Calculated properties

[GGA-PBEsol] BiAlF6 (space group R-3, #148), lattice fixed to that of BiGaF6: calculated Eg = 5.48 eV
[GGA-PBEsol] Cu4SnTe4 (space group I-42m, #121): near-Fermi-level density of states (DOS, window half-width ≈ 0.2 eV) = 0.411 states/eV per atom, isotropic shear modulus μ (Hill approximation) = 16.10 GPa, Hill-averaged Young's modulus = 44.06 GPa, elastic modulus C11 = 64.03 GPa, elastic modulus C12 = 46.52 GPa, elastic modulus C13 = 50.34 GPa